Computed values

Compound  Symmetry  System  lab value  Functional  Remark  E_surf [J/m2]
(11-20)-oriented AgAl7 surface  R-3m  7.2 Å film  -  LDA  doubtful: it includes the strain energy of another functional's geometry  1.1
(11-20)-oriented BaO6RuV surface  P312  7.7 Å film  -  CHGNet 0.3.0 (machine-learned potential)  not the ground state  0.2
(010)-oriented Al2Ti surface  Pmmn  3.7 Å film  -  r²SCAN  -  1.6
(100)-oriented NbRh2Zn surface  I4/mmm  4.0 Å film  -  r²SCAN  -  2.3
(110)-oriented CuMo surface  P4/mmm  5.4 Å film  -  r²SCAN  -  2.8
(0001)-oriented C2Nb3 surface  R-3c  10.0 Å film  -  PET-OMat-S (machine-learned potential)  -  3.0
(10-10)-oriented Ge2Ni3SiTi3 surface  P-62m  21.3 Å film  -  r²SCAN  -  2.4
(110)-oriented RhTa4 surface  I4/m  15.1 Å film  -  LDA  doubtful: it includes the strain energy of another functional's geometry  3.7
Li3LaAs2  P-3m1  (10-10) surface, 11.2 Å film  -  HSE06  -  1.1
BaAuIn2Ge  I4mm  (100) surface, 4.7 Å film  -  HSEsol  doubtful: it includes the strain energy of another functional's geometry  0.8
Nb2RhAu2  Immm  (010) surface, 8.0 Å film  -  SevenNet-l3i5 (machine-learned potential)  -  1.5
(110)-oriented CrO4Pd surface  I41md  6.7 Å film  -  PET-OMat-S (machine-learned potential)  -  1.1
(100)-oriented P2PdRhSr surface  I-4m2  8.3 Å film  -  MACE-MPA-0 (machine-learned potential)  -  0.8
AlSnS2  I4/mcm  (100) surface, 15.6 Å film  -  optB86b-vdW  doubtful: it includes the strain energy of another functional's geometry  0.3
(010)-oriented MgNa6Sn2 surface  C2/m  10.9 Å film  -  MACE-MPA-0 (machine-learned potential)  -  0.3
(100)-oriented FeO6Pb2Ta surface  I4/m  5.6 Å film  -  r²SCAN  not the ground state  0.5
SrMg2Ag2Sn2  R-3m  (10-10) surface, 5.4 Å film  -  r2SCAN+D3(BJ)  doubtful: it includes the strain energy of another functional's geometry  1.0
MgGa  P-6m2  (11-20) surface, 7.9 Å film  -  vdW-DF2  doubtful: it includes the strain energy of another functional's geometry  0.6
(11-20)-oriented HgS2SeZn2 surface  P3m1  9.9 Å film  -  r2SCAN+SOC  doubtful: it includes the strain energy of another functional's geometry  0.3
CoSnF6  R-3  (10-10) surface, 7.6 Å film  -  GGA-PBEsol  -  0.6
(100)-oriented BiLiSr surface  P4/nmm  4.8 Å film  -  GGA-PBEsol  -  0.7
(100)-oriented AgCl surface  P42/mnm  7.1 Å film  -  HSE06  doubtful: it includes the strain energy of another functional's geometry  0.1
(100)-oriented CuF3Fr surface  I4/mcm  6.6 Å film  -  GGA-PBEsol  -  0.2
(11-20)-oriented hexagonal close-packed Ni surface  -  7.3 Å film  Ni (Fm-3m): mean surface energy 1.81 J/m² (solid at melting point)  GGA-PBEsol  -  2.7